According to r²SCAN, C replacing O near the interface of an amorphous HfO<sub>2</sub> layer on amorphous InGaZn<sub>4</sub>O<sub>7</sub> (3.7 Å into the a-InGaZn<sub>4</sub>O<sub>7</sub> from interface 1) (remark: one site in one model; a metastable level in HSE06; the glass itself may hold the carrier; a nearby site is lower; a lower state of another sort isn't counted; includes a wider rearrangement of the stack; the same calculation in HSE06 missed its lab check) has a transition level above valence band of amorphous InGaZn4O7 (+6/+5) of 1.20 eV.

At the TASK level, N replacing O near the interface of an amorphous Al<sub>2</sub>O<sub>3</sub> layer on amorphous InGaZn<sub>4</sub>O<sub>7</sub> (interface 1, depth 5.2 Å into a-Al<sub>2</sub>O<sub>3</sub>, 3 aluminum neighbors) (remark: one site in one model; the same calculation in HSE06 missed its lab check) shows a transition level above valence band of amorphous InGaZn4O7 (+1/-1) of 1.07 eV.